trigonal Cl3 I4 Nb3 S1 (P3m1) by r²SCAN+rVV10 -> calculated density 5.03 g/cc, formation energy with respect to competing phases 1 meV/atom, cohesive energy Ec 4.17 eV atom⁻¹
Nb4FeSi (P4/mcc) by r²SCAN+rVV10 -> calculated density 7.85 g/cc, formation energy with respect to competing phases 80 meV/atom, cohesive energy Ec 6.40 eV atom⁻¹, electronic density of states at the Fermi level N(EF) 0.90 per eV per atom